PBEsol gives a sheet of HfSnSe4 a length of lattice vector a of 3.690 Å, a cell length b of 6.665 Å and a thickness excluding van der Waals radii of 3.179 Å.